Simulation summary

According to r²SCAN, Na16In4GeTe12 (I23) has a volume of 30 Å³/atom. At the HSE06 level, CuAu3Ga2Al2Te8 (P-4) shows a volume of 29 Å³/atom. According to r²SCAN+U, Cu3MoO6 (Ia-3) has a volume of 11 Å³/atom. At the r²SCAN+rVV10 level, PbBi3 (P-3m1) shows a volume of 35 Å³/atom.